Simulation summary

| Compound | Space group | Theory | Remark | Result |
|---|---|---|---|---|
| FS2SnSr | No. 129 | PET-MAD-S 1.6 (machine-learned potential) | - | Voigt–Reuss–Hill shear modulus 25.43 GPa; Young's modulus (Voigt–Reuss–Hill average) 66.55 GPa; elastic stiffness constant C11 111.8 GPa; elastic stiffness constant C12 38.73 GPa; elastic stiffness constant C13 45.05 GPa; elastic stiffness constant C33 60.97 GPa |
| Ge5Si2Sn | No. 82 | GGA-PBEsol | - | Voigt–Reuss–Hill shear modulus 47.38 GPa; Young's modulus (Voigt–Reuss–Hill average) 116.1 GPa; elastic stiffness constant C11 117.0 GPa; elastic stiffness constant C12 46.76 GPa; elastic stiffness constant C13 47.47 GPa; elastic stiffness constant C33 116.5 GPa |
| Ag2TeSeS | Cm | PET-OMat-S (machine-learned potential) | - | Voigt–Reuss–Hill shear modulus 5.52 GPa; Young's modulus (Voigt–Reuss–Hill average) 15.28 GPa; largest normal-mode wavenumber at the simulation cell's Brillouin-zone center 348.2 cm⁻¹; ΔE_mix vs. C2/m Ag2Te2S and C2/m Ag2Se2S -2.856 meV per atom; isotropic Poisson ratio (VRH) 0.384; aggregate compressional wave velocity VP 2.272 km s⁻¹ |
| LaY2ScIn4 | R-3m | PET-OMAD-S (machine-learned potential) | - | Voigt–Reuss–Hill shear modulus 13.12 GPa; Young's modulus (Voigt–Reuss–Hill average) 36.62 GPa; elastic stiffness constant C11 99.49 GPa; elastic stiffness constant C12 46.17 GPa; elastic stiffness constant C13 32.87 GPa; elastic stiffness constant C33 106.3 GPa |
| CoFeSi2Sr | No. 119 | PET-OMat-S (machine-learned potential) | - | Voigt–Reuss–Hill shear modulus 61.71 GPa; Young's modulus (Voigt–Reuss–Hill average) 144.3 GPa; elastic stiffness constant C11 199.4 GPa; elastic stiffness constant C12 45.55 GPa; elastic stiffness constant C13 38.95 GPa; elastic stiffness constant C33 77.31 GPa |
| IrCuZnGa | I-4m2 | MACE-MPA-0 (machine-learned potential) | - | Voigt–Reuss–Hill shear modulus 50.07 GPa; Young's modulus (Voigt–Reuss–Hill average) 136.2 GPa; elastic stiffness constant C11 211.2 GPa; elastic stiffness constant C12 125.5 GPa; elastic stiffness constant C13 148.3 GPa; elastic stiffness constant C33 197.1 GPa |
| CaNi2Sb2Zr | No. 160 | SevenNet-l3i5 (machine-learned potential) | - | Voigt–Reuss–Hill shear modulus 34.20 GPa; Young's modulus (Voigt–Reuss–Hill average) 90.57 GPa; elastic stiffness constant C11 136.6 GPa; elastic stiffness constant C12 67.06 GPa; elastic stiffness constant C13 65.66 GPa; elastic stiffness constant C33 107.6 GPa |
| MgPd4Sn2Sr | No. 166 | MACE-MPA-0 (machine-learned potential) | - | Voigt–Reuss–Hill shear modulus 25.60 GPa; Young's modulus (Voigt–Reuss–Hill average) 66.92 GPa; elastic stiffness constant C11 125.2 GPa; elastic stiffness constant C12 66.02 GPa; elastic stiffness constant C13 32.85 GPa; elastic stiffness constant C33 59.87 GPa |
| Ti3NSe | Cmcm | SevenNet-0 (machine-learned potential) | - | Voigt–Reuss–Hill shear modulus 49.70 GPa; Young's modulus (Voigt–Reuss–Hill average) 130.1 GPa; isotropic Poisson ratio (VRH) 0.309; aggregate compressional wave velocity VP 5.617 km s⁻¹; vt (polycrystal) 2.955 km s⁻¹; elastic Debye temperature θD 410.1 K |
| FeO6RuSr | No. 149 | GGA-PBEsol | doubtful | Voigt–Reuss–Hill shear modulus 44.60 GPa; Young's modulus (Voigt–Reuss–Hill average) 117.5 GPa; elastic stiffness constant C11 227.1 GPa; elastic stiffness constant C12 118.2 GPa; elastic stiffness constant C13 64.91 GPa; elastic stiffness constant C33 109.5 GPa |
| CoInNi2Sb | No. 187 | SevenNet-0 (machine-learned potential) | - | Voigt–Reuss–Hill shear modulus 29.33 GPa; Young's modulus (Voigt–Reuss–Hill average) 82.12 GPa; elastic stiffness constant C11 176.0 GPa; elastic stiffness constant C12 136.9 GPa; elastic stiffness constant C13 88.12 GPa; elastic stiffness constant C33 256.4 GPa |
| MgAgCl3 | R-3 | GGA-PBEsol | - | Voigt–Reuss–Hill shear modulus 7.26 GPa; Young's modulus (Voigt–Reuss–Hill average) 20.64 GPa; elastic stiffness constant C11 68.61 GPa; elastic stiffness constant C12 41.26 GPa; elastic stiffness constant C13 34.10 GPa |